Computed values

With DFT-PBEsol, we obtain for AlAs2Tl [P4/mmm, No. 123] (at 4.5 GPa) a unit cell dimension a of 3.443 angstrom, a cell parameter along the c axis of 6.669 angstrom, a ρ of 8.006 g/cm^3, a nearest-neighbor distance averaged over all atoms of 2.748 angstrom, a shortest center-to-vertex distance in the Al coordination polyhedron of 2.743 angstrom and a largest Al–ligand distance in the first coordination shell of 2.743 angstrom.

Calculations on AgMnPbPt [F-43m, No. 216] with DFT-PBEsol yield a unit cell dimension a of 6.573 angstrom, a ρ of 13.21 g/cm^3 and a nearest-neighbor distance averaged over all atoms of 2.846 angstrom.

With DFT-PBE, we obtain for GeSiTaZr [Pmmm, No. 47] (at 12 GPa) a unit cell dimension a of 3.719 angstrom, a lattice parameter b of 4.685 angstrom, a cell parameter along the c axis of 7.472 angstrom, a ρ of 9.513 g/cm^3, a nearest-neighbor distance averaged over all atoms of 2.628 angstrom and a shortest center-to-vertex distance in the Si coordination polyhedron of 2.618 angstrom.

With DFT-PBEsol, we obtain for KLaNbO6Ti [F-43m, No. 216] (under uniaxial strain of +0.8% in the [111] direction) a unit cell dimension a of 7.902 angstrom, a ρ of 5.585 g/cm^3, a nearest-neighbor distance averaged over all atoms of 2.118 angstrom, a shortest center-to-vertex distance in the O coordination polyhedron of 1.957 angstrom, a largest O–ligand distance in the first coordination shell of 1.994 angstrom and a mean ε_trans of -0.228 %.

Calculations on AsIn4PSb2 [Cm, No. 8] ((001) in-plane biaxial strain of +2%) with DFT-PBEsol yield a unit cell dimension a of 15.00 angstrom, a lattice parameter b of 4.508 angstrom, a cell parameter along the c axis of 7.538 angstrom, a ρ of 5.371 g/cm^3, a nearest-neighbor distance averaged over all atoms of 2.662 angstrom and a shortest center-to-vertex distance in the In coordination polyhedron of 2.570 angstrom.

Calculations on C5Ta4W [I4/m, No. 87] with DFT-PBE yield a unit cell dimension a of 7.046 angstrom, a cell parameter along the c axis of 4.453 angstrom, a ρ of 14.54 g/cm^3, a nearest-neighbor distance averaged over all atoms of 2.210 angstrom, a shortest center-to-vertex distance in the Ta coordination polyhedron of 2.205 angstrom and a largest Ta–ligand distance in the first coordination shell of 2.243 angstrom.

With DFT-PBEsol, we obtain for Sn2SiGe3 [Cm] a unit cell dimension a of 13.88 angstrom, a lattice parameter b of 4.191 angstrom, a cell parameter along the c axis of 5.933 angstrom, a ρ of 5.141 g/cm^3, a nearest-neighbor distance averaged over all atoms of 2.495 angstrom and a conventional unit cell angle β of 115.2 deg.

Calculations on Al2AsSb [P-4m2, No. 115] ((001) in-plane biaxial strain of -1%) with DFT-PBE yield a unit cell dimension a of 4.190 angstrom, a cell parameter along the c axis of 6.036 angstrom, a ρ of 3.928 g/cm^3, a nearest-neighbor distance averaged over all atoms of 2.550 angstrom, a shortest center-to-vertex distance in the As coordination polyhedron of 2.517 angstrom and a largest As–ligand distance in the first coordination shell of 2.517 angstrom.